| Crystal | Symmetry | Method | V/N [Å3/atom] |
|---|---|---|---|
| CsAgSnCl6 | P312 | r²SCAN+rVV10 | 33.4 |
| MgRuSi2 | Cmcm | r²SCAN | 14.5 |
| Y₂ScCu₃Ga₄ | P4̄m2 | r²SCAN | 18.1 |
| Mg₂PdIn | P4/mmm | r²SCAN | 19.0 |
| FeNi2Ir3 | C2/m | r²SCAN | 12.9 |
| RaCoPoO₆ | C2 | r²SCAN+U | 15.8 |
| PdAu₈Al₂ | C2/m | r²SCAN | 16.7 |
| Sc₁₁Mg₉Ag₄ | Cmmm | r²SCAN | 22.3 |